DFT results

formula; space group; system; method; remark; result
cubic diamond (carbon); -; Sn_C-V_C, charge -1, spin 1/2, about C2h symmetry, nucleus: C with 4 C at 1.52 to 1.55 Å, 2.41 Å from the atom with the most spin, mean of 4 alike; PBEsol on HSE06 geometries; not a gapped ground state in this method; "¹³C isotropic hyperfine parameter a_iso 5.40 MHz; dipolar part of the ¹³C hyperfine interaction, (A∥ − A_iso)/2 1.33 MHz; site spin magnetisation (Voronoi-cell integration) 0.009 electrons"
3C-SiC; F-43m; C on Si's site next to a vacancy of Si, 3C polytype, charge -1, spin 3/2, about Cs symmetry, nucleus: C with 3 Si at 1.83 Å, 3.62 Å from the atom with the most spin; HSE06; -; "¹³C isotropic hyperfine parameter a_iso 47.2 MHz; dipolar part of the ¹³C hyperfine interaction, (A∥ − A_iso)/2 16.2 MHz; site spin magnetisation (Voronoi-cell integration) 0.562 electrons; net s-electron spin within the atom's projector augmented-wave sphere 0.029 electrons; atomic p spin population ρp (PAW sphere) 0.281 electrons"
sapphire (alumina); -; C_O-Mg_Al, charge 0, spin 1/2, about C1 symmetry, nucleus: C with 1 O at 1.57 Å and 3 Al at 1.94 to 2.05 Å, part of the defect and with the most spin; r2SCAN on HSE06 geometries; in a test radical the isotropic part was over 25% off the all-electron value; "¹³C isotropic hyperfine parameter a_iso 130 MHz; dipolar part of the ¹³C hyperfine interaction, (A∥ − A_iso)/2 75.2 MHz"